Calculated properties

| formula | space group | system | functional | remark | result |
|---|---|---|---|---|---|
| [Mg(C$_4$H$_3$O$_6$)(H$_2$O)$_4$]- (solvent: water) | - | octahedral, singlet, ligand bound by 1 alcohol O and 1 alcohol OH, protonated at coordinated alcohol O; ligand, in any protonation state: L-tartrate | ωB97M-V/SMD//B3LYP-D4 with no outer waters | - | Wiberg index of the Mg–O_alc bond to the ligand 0.13; Wiberg bond order from Mg to the ligand's alcohol OH 0.08; Wiberg bond index (WBI) of the Mg–water bond 0.09 |
| amorphous gallium-zinc oxide (1:2 Ga:Zn) | - | random atom, in the absence of defects | r2SCAN ΔSCF | not checked against measurements; a learned potential made the glass | average Zn 2p chemical shift for zinc bonded to 5 O (3 sites, relative to the mean zinc binding energy in the defect-free film) 0.05 eV |
| gas-phase ligand-exchange reaction AlH(CH$_3$)$_2$ + SiH$_4$ → AlH$_2$(CH$_3$) + SiH$_3$CH$_3$ | - | - | r2SCAN-D4//ωB97X-D3(BJ) | not checked against measurements | ΔH$_r$(T = 298 K) 5.1 kJ/mol |
| monoclinic HfO2 | P21/c | Ba on Hf's site next to C on O's site, charge +1, spin 1/2, on the O site with 3 Hf at a mean 2.08 Å, about C1 symmetry, nucleus: C with 2 O at 1.40 to 1.42 Å and 2 Hf at 2.37 to 2.46 Å, part of the defect and with the most spin | DD-PBE0 on HSE06 geometries | this charge is never the stable one | ¹³C isotropic hyperfine parameter a$_{iso}$ 105 MHz; b(¹³C) (where A∥ = a + 2b) 67.9 MHz; spin-up minus spin-down electron count in the atom's Voronoi cell 0.623 electrons |
| amorphous gallium-zinc oxide (2:1 Ga:Zn) | - | Ga atom (bonded to 4 O; 2.36 Å from the defect) at interstitial H (charge -1; as a hydroxyl; nearest metals Ga at 2.4 Å, Ga at 2.6 Å, Ga at 2.9 Å, Zn at 3.0 Å and Ga at 3.1 Å) | LAK on r2SCAN geometries | such values missed their lab check; a learned potential made the glass; metals trap two of the electrons | ⁷¹Ga quadrupolar coupling constant C_Q 10.7 MHz |
| β-Si3N4(0001) with 6.0 NH2 and 6.0 NH per nm² | - | reaction N-Ta(NH2)2(NMe2)2* + NH3 → N-Ta(NH2)3(NMe2)* + HNMe2 (co-reactant's ligand exchange; following N-H* + Ta(NMe2)5 → N-Ta(NMe2)4* + HNMe2 and then N-Ta(NMe2)4* + NH3 → N-Ta(NH2)(NMe2)3* + HNMe2 and then N-Ta(NH2)(NMe2)3* + NH3 → N-Ta(NH2)2(NMe2)2* + HNMe2; the grafted Ta is bonded to one NH of the surface), 1.50 nm² cell | transition-state theory on r2SCAN+rVV10 | this method missed its lab check on barriers | log10(k$_f$/s⁻¹) at 300 °C starting from the adsorbed pre-reaction complex 5.1; log10(k$_f$/s⁻¹) at 400 °C starting from the adsorbed pre-reaction complex 6.1 |
| monoclinic ZrO$_2$ | P2$_1$/c | Ag substituting for Zr (Ag$_{Zr}$), q = +2, S = 1/2, approximately C1 symmetry | PBEsol on HSE06 geometries | a lower, rearranged state exists | total net spin on silver atoms 0.00 electrons; total net spin on oxygen atoms 1.03 electrons; total net spin on zirconium atoms -0.03 electrons |
| otherwise H-covered InN(0001) | - | reaction GeH4(g) + NH2* → NH(GeH3)* + H2(g) (exchange with a surface group; the two bonds swap partners) at a surface In atom, H on three top atoms in four, a neighbouring In bears H, 1.30 nm² cell | r2SCAN+rVV10 | the surface rearranged as it relaxed | change in the pre-reaction adsorption energy on including ZPE 0.03 eV; zero-point vibrational contribution to the energy of reaction, from isolated reactants to isolated products -0.17 eV |
| Al$_3$YN$_4$ | Cm | Rh substituting for Y (Rh$_{Y}$), atomically ordered alloy | HSE06 hybrid DFT | - | d$_{NN}$(Rh–N) at q = +2 1.85 Å; Rh off-site displacement, q = +2 0.05 Å; d$_{NN}$(Rh–N) at q = +1 1.93 Å; Rh off-site displacement, q = +1 0.05 Å; d$_{NN}$(Rh–N) at q = 0 1.99 Å; Rh off-site displacement, q = 0 0.10 Å |
| IrCl3 adsorbed on Si-terminated IrSi(011) (axes b < a < c) precovered with 3.8 N(CH3)2 per nm² | - | 1.57 nm² cell | r2SCAN+rVV10//rev-vdW-DF2 | the same calculation in rev-vdW-DF2 missed its lab check on clean surfaces; the layer rearranges into a higher form than its reference, and a lower one may exist; an adsorbed state may be short-lived; it may split as it lands | binding energy to the surface (negative if bound) -4.43 eV |
| zinc-blende InP | F-43m | Si on In's site next to a vacancy of In, charge -1, spin 1/2, about C1 symmetry, nucleus: In with 4 P at 2.54 to 2.57 Å, 2.55 Å from the atom with the most spin | DD-PBE0 on HSE06 geometries | the isotropic part lacks core polarization | isotropic hyperfine coupling constant a$_{iso}$ for ¹¹⁵In -85.0 MHz; axial component of the ¹¹⁵In hyperfine tensor, (A∥ − a$_{iso}$)/2 2.91 MHz |
| O migration at Ru(0001) (toward the bulk) | - | O coverage 10.5 nm⁻² (6 per cell), least strongly bound atom, lowest-energy subsurface site at depth ≤ 2.15 Å → lowest-energy site at depth 2.15–4.3 Å, others stay on the surface | BEEF-vdW + harmonic transition-state theory on rescaled rev-vdW-DF2 geometries and vibrations | not checked against measurements | log₁₀(k/s⁻¹) at 200 °C -7.9; log₁₀(k/s⁻¹) at 300 °C -4.2; log₁₀(k/s⁻¹) at 400 °C -1.7 |
| a rearranged form of fluorinated wurtzite ZnO(10-10), with F, after replacing 4.5 O per nm² by 2 F each | - | 1.34 nm² cell | r2SCAN+rVV10 | a rebuilt layer, which a real surface needn't reach; from a provisional projection | average F-Zn ICOHP for added F bonded to 3 Zn (at least one of them more than 0.6 Å above the F) -1.10 eV; bond order (ICOBI) averaged over the bonds from added F to its Zn neighbours (3 bonded, one or more over 0.6 Å higher than the F) 0.12 |
| a-ZrO$_2$/a-Al$_2$O$_3$ stack | - | Zr atom (bonded to 6 O at 2.05 to 2.60 Å; 2.1 Å from the defect's centre; 1.6 Å into the amorphous ZrO2 from the interface) at an O vacancy (charge 0; 1.8 Å into the amorphous ZrO2 from the interface) in a stack | HSE06 ΔSCF | atoms' shifts narrowly missed their lab check; one small model of the interface | core-level shift (CLS) of Zr 3d from its mean binding energy inside the pristine (defect-free) amorphous ZrO$_2$ -1.43 eV |
| wet-etch reaction in which aqueous F⁻ breaks the Si-Si bond of silicon modeled as a SiH(SiH$_3$)$_2$-SiH$_3$ cluster | - | A-type (associative) path, +1 explicit H2O, 1 M etchant | ωB97M-V/C-PCM//B3LYP-D4 | this method missed its lab check; the change with temperature is unreliable; with so few waters the barrier may be far off | log₁₀(k$_{TST}$/s⁻¹) per bond (80 °C, [etchant] = 1 M) 1.4 |
| amorphous In-Ga-Zn oxide (In:Ga:Zn = 3:2:1) | - | O atom (bonded to 4 In at 2.05 to 2.39 Å), defect-free, quenched sample 7 | LAK on r2SCAN geometries | such values missed their lab check; a learned potential made the glass | ¹⁷O quadrupole coupling constant (C_Q) -2.61 MHz |
| diamond cubic Si | Fd-3m | Pt–Sb complex (Pt$_{Si}$–Sb$_{Si}$), total spin moment of 0 μB in the +1 charge state and 1 μB in the 0 charge state | HSE06 hybrid DFT | - | donor level (+/0) above E$_v$ 0.56 eV; donor level (+/0) below E$_c$ 0.57 eV |
| Cl diffusion along the Σ5 (210)[001] symmetric tilt grain boundary in fcc Au | - | - | RPBE | the same calculation in r2SCAN missed its lab check; may depend on the cell's width | Q ∥ [1-20] (incl. any defect formation) 0.61 eV; activation energy in the easiest direction minus the bulk value -0.22 eV; ΔQ + E$_{seg}$ for the direction of lowest activation energy, with ΔQ = Q$_{gb}$ − Q$_{bulk}$ -0.75 eV |
| a W vacancy near the interface of amorphous HfO2 on monolayer WSe2 | - | 3.2 Å into the monolayer WSe2 from interface 1, at a site bonded to 6 Se | r2SCAN+rVV10 | one site in one model; the carrier is trapped on other atoms nearby; not converged with the cell's size; the same calculation in HSE06 missed its lab check | effective correlation energy U (negative for negative-U behavior), charge state -2 0.34 eV |
| product complex (PC) for Rh(NH$_2$)F$_5$ + NH$_3$ → Rh(NH$_2$)$_2$F$_4$ + HF (protolysis, gas phase) | - | spin doublet | ωB97X-D3(BJ) | spin-contaminated | r(H–F) for the bond made in the reaction 0.97 Å; H–F Mayer BO (bond made in the reaction) 0.86 |
| gas-phase adduct of MoO(NH$_2$)Cl$_3$ with NH$_3$ preceding protonolysis to MoO(NH$_2$)$_2$Cl$_2$ and HCl | - | singlet state | ωB97X-D3(BJ) | - | r(H–Cl) for the bond made in the reaction 2.63 Å; H–Cl Mayer BO (bond made in the reaction) 0.04 |
| added sulfur atom in amorphous TaN | - | in one cell, at the highest saddle of the easiest endless path, with nearby atoms N 1.65, Ta 2.42, Ta 2.59, Ta 2.60, Ta 2.67, Ta 2.86, Ta 3.05, Ta 3.07 Å away, without zero-point energy | r2SCAN meta-GGA | not checked against measurements; the glass itself settled at a saddle, which makes this unsure; for H in metallic glasses such barriers are mostly above the measured ones; a learned potential made the glass | activation energy of permeability (per atom, from triplet-state S$_2$ gas) 2.61 eV |
| α-quartz SiO$_2$ | - | F in an interstitial position (F$_{i}$), net magnetization 0 μB (q = +1), 1 μB (q = 0), metastable geometry for q = +1 | DD-r2SCAN | the same atoms are lower as another defect; one vibration describes it poorly; from an extrapolated curve; such barriers missed their lab check, and real ones can be far lower | classical e⁻ capture barrier (CCD curve crossing, q$_{initial}$ = +1) 0.33 eV; activation barrier for capture of an electron at charge +1, Marcus model 0.53 eV; ΔE$_b$ for hole capture, q = 0 (classical, from potential energy curves along the configuration coordinate) 0.51 eV; hole capture barrier from Marcus theory (initial charge state 0) 0.54 eV |
| bare Ir(111) | - | band of the antisymmetric C-H stretch of CH3 bonded to Pt (4 modes per cell) at the reacting site after the step Pt(MeCp)Me3 → Pt(MeCp)Me2* + Me*, 1.0 nm² cell | r2SCAN+rVV10 | such values missed their lab check in r2SCAN+rVV10; other bonds also changed, which the equation doesn't show; the product may have lower forms | intensity-weighted mean harmonic frequency 3103 cm⁻¹; Morse-corrected vibrational frequency 2971 cm⁻¹; ν̃_harm with H replaced by ²H 2300 cm⁻¹ |